Within DFT (r2SCAN), CdSn3Se4 (10-10) (No. 166) (6.0 Å thick) (remark: doubtful: the gap is so narrow that the bands may be crossed or inverted) is found to have a computed band gap of 0.14 eV.
Within r²SCAN+rVV10, MnPdNiGa (I-4m2) is found to have a magnetic moment of 1.12 μB/atom.
Cl at the C position (Cl_C) in tetragonal yttrium dicarbide (substituted fraction x = 1/16) was studied in PET-MAD-S 1.6 (machine-learned potential), where its substitution energy equals 1.21 eV.
Within MS-B86bl, strontium zirconium trioxide (SrZrO3) (No. 15) is found to have a computed smallest direct gap of 4.605 eV.
Within MACE-MPA-0 (machine-learned potential), Ta2AuAl (110) (No. 99) (4.0 Å thick) is found to have a surface energy of 1.76 J/m2.
Within hybrid DFT (HSE06), a neutral N vacancy (V_N) (site 2 of 4) in ZrTi2N3 (No. 164) (48-atom supercell, referenced to the pure elements) (remark: doubtful: it includes the strain energy of another functional's geometry) is found to have a formation energy of 2.60 eV.
Within r²SCAN+rVV10, CaNiGa2 (001) (No. 63) (10.3 Å thick) is found to have a work function of 4.22 eV.
Within DFT (r2SCAN), Mo substituting for Al in YAlO3 (Pnma) (1 in 8) (remark: doubtful) is found to have a computed widest gap near the Fermi level of 2.566 eV.